ScAlN2 (I41/amd, tetragonal) / LDA / energy relative to the P-3m1 structure: 41.47 meV/atom
technetium mononitride (TcN) (Pm-3m, cubic) / GGA-PBEsol / density of states within about 0.2 eV of the Fermi level: 0.637 states/eV per atom